As2 Mo1 (space group C2/m, monoclinic)
functional: r2SCAN
ρ_calc: 8.02 g/cm^3
energy relative to the most stable decomposition products: -18 meV/atom
cohesive energy (E_coh): 4.06 eV per atom
N(E_F): 0.32 per eV per atom